{"formula": "H-covered 4H-SiC(000-1) with bilayer steps", "case": "those unreacted Si-H bonds that were held in place (3 per cell) around the step SiH2(g) + H* → SiH3* (at a surface Si atom at a step's edge; with very narrow terraces), 2.6 nm² cell", "xc": "finite-field PBEsol", "remark": "not checked against measurements; each bond is taken as a local mode", "summed IR stretch intensity (before the step, E ⊥ surface) [km/mol]": 17}
{"formula": "Si₀.₅Ge₀.₅(100) in which the dimer Si carries OH and the dimer Ge carries H, alternating sides along the row", "case": "those unreacted Ge-H bonds that were held in place (3 per cell) around the step O-H* + HfCl4 → O-HfCl3* + HCl, in-plane cell area of 1.2 nm²", "xc": "finite-field PBEsol", "remark": "not checked against measurements; one random arrangement of the alloy; each bond is taken as a local mode", "summed IR stretch intensity (before the step, E ⊥ surface) [km/mol]": 86}
{"formula": "otherwise H-terminated Si(110)", "case": "those unreacted Si-H bonds that were held in place (8 per cell) around the step Ga(CH3)3(g) → Ga(CH3)2* + CH3* (at two bonded surface atoms (bare Si and bare Si)), in-plane cell area of 1.3 nm²", "xc": "finite-field PBEsol", "remark": "not checked against measurements; the product may have lower forms; each bond is taken as a local mode", "sum of the infrared intensities of their stretching vibrations after the step, for light polarized along the surface normal [km/mol]": 46}